At the HSE06 level, GaO (Imm2) (uniaxially strained by +1% along [010]) shows a theoretical electronic band gap of 2.80 eV.
At the HSE06 level, CaRu<sub>2</sub>P<sub>2</sub> (I4/mmm) (fixed CaCo<sub>2</sub>P<sub>2</sub> cell) shows a D(E) averaged from about 0.2 eV below to about 0.2 eV above E<sub>F</sub> of 0.219 states/eV per atom.
According to HSE06+BSE, Tl<sub>3</sub>SO<sub>4</sub>F (P-43m) (fixed Cs<sub>3</sub>SO<sub>4</sub>F cell) has a 589 nm refractive index with excitonic contributions included of 2.004.
According to r2SCAN+D4, In<sub>3</sub>AlAs<sub>2</sub>P<sub>2</sub> (P3m1) (remark: doubtful: it includes the strain energy of another functional's geometry) has a ΔE<sub>f</sub> of -0.41 eV atom⁻¹.